Calculations on Ga₂Co(010) (Fddd) (film 6.5 angstroms in thickness) with PBEsol yield a workfunction of 4.62 eV.

Calculations on a neutral vacancy on the W sublattice (V_W) in WY₃O₇ (C222₁) (44-atom supercell, referenced to the pure elements) with r2SCAN yield an E_form of 5.94 eV.

With LDA, we obtain for Ag₂SrGeSi(100) (I4mm) (film 4.4 angstroms in thickness) a workfunction of 3.60 eV.

With MACE-MPA-0+D3(BJ) (machine-learned potential), we obtain for HgIn₇P₄As₄ (P1) (middle one of the dopant pairs) (remark: doubtful: the cell, or its vacuum, may be too small for this result) a pairwise interaction energy ΔE_int (positive = repulsive) of 0.244 eV.

Calculations on AgNCO (P2₁/m) with vdW-DF-cx yield a calculated largest energy gap near the Fermi level of 2.009 eV and a calculated energy gap between occupied and unoccupied states of 2.009 eV.

Calculations on Zr replacing Sc (Zr_Sc) (8-fold site) in Ni₂PtSc₃ (P4/mmm) (1 out of 12) with r2SCAN (remark: doubtful) yield a ΔE_sub of 0.18 eV.

Calculations on Pt2NiAgCu8 (P2/m) with PBEsol yield an electronic density of states near the Fermi level (within about 0.4 eV) of 0.585 states/eV per atom.

Calculations on Ta replacing Hf (Ta_Hf) in WZr₃HfC₅ (R3m) (1 out of 4) with optPBE-vdW (remark: doubtful: the cells may differ in a second way, such as a distortion that only some of them made, so their differences needn't come from the stated change) yield an electronic density of states near the Fermi level (within about 0.4 eV) of 0.215 states/eV per atom.

With HSE06, we obtain for a neutral Cd vacancy (site 1 of 3) in Cd3Zn2S4Te (Imm2) (30-atom cell) an average outward movement of the atoms coordinating the defect site of -0.330 Å and a largest displacement magnitude among host-lattice atoms of 0.651 Å.

Calculations on Zn replacing Mg (Zn_Mg) in Ga₂MgCa (Fm-3m) (1 out of 8) with SOGGA yield a ΔE_sub of 0.51 eV.

With r2SCAN, we obtain for Li replacing Ni (Li_Ni) in ZnNiRuHf (Pmmm) (1 out of 8) an electronic density of states near the Fermi level (within about 0.4 eV) of 0.316 states/eV per atom.

With HSE06, we obtain for AuNiY(001) (P2₁/c) (film 10.3 angstroms in thickness) a calculated energy band gap of 0.00 eV.

With r²SCAN+rVV10, we obtain for Ni₂Zr₃Si₄(010) (C2/m) (film 7.8 angstroms in thickness) an electronic density of states near the Fermi level (within about 0.2 eV) of 0.446 states/eV per atom.

With HSE12, we obtain for Zn₃Hg₂Se₃Te₂(11-20) (R3m) (film 6.3 angstroms in thickness) an ionisation energy of 5.99 eV.

Calculations on Mn replacing In (Mn_In) in wolframite-type VInO₄ (P2/c) (1 out of 4) with DSH yield a calculated largest energy gap near the Fermi level of 3.100 eV, a calculated energy gap between occupied and unoccupied states of 3.100 eV, a net μ_spin per cell of 4 μB and a maximum spin magnetic moment on a single atom of 3.643 μB.

With PBEsol, we obtain for ZnMg₂CdS₄ (C2) an effective mass of electrons of 0.21 m_e.

With PBEsol, we obtain for As replacing S (As_S) (site 2 of 3) in CuY₃SiS₇ (P6₃) (1 out of 14) (remark: doubtful) a ΔE_sub of 2.74 eV.

With r2SCAN, we obtain for RhFrF₆(11-20) (R-3) (film 4.0 angstroms in thickness) a net spin moment of 0.25 μB/atom.

With MACE-MPA-0 (machine-learned potential), we obtain for ScLa₄(110) (I4/mmm) (film 7.7 angstroms in thickness) a surface energy of 0.68 J/m2.

With MACE-MPA-0+D3(BJ) (machine-learned potential), we obtain for In₂PAs(100) (Pmn2₁) (film 4.2 angstroms in thickness) a surface energy of 0.63 J/m2.

With r2SCAN, we obtain for a slab cut parallel to the (10-10) plane of Ag₅Pt (~13 Å thick ({11-20} of the parent hexagonal lattice), outermost Ag replaced by Au) an electronic density of states near the Fermi level (within about 0.2 eV) of 0.299 states/eV per atom.

With r²SCAN+D3(BJ)-ATM, we obtain for a neutral vacancy on the S sublattice (V_S) (site 2 of 3) in Ga₇InSe₅S₃ (P3m1) (48-atom supercell, referenced to the pure elements) an E_form of 2.33 eV.

With HSE06, we obtain for Pt₁₂W(001) (Im-3) (film 3.7 angstroms in thickness) a calculated energy band gap of 0.00 eV.

Calculations on a slab cut parallel to the (001) plane of AgYS₂ (with a thickness of about 12 Å, orientation given in the ordered crystal's own axes) with HISS yield a calculated energy band gap of 3.20 eV.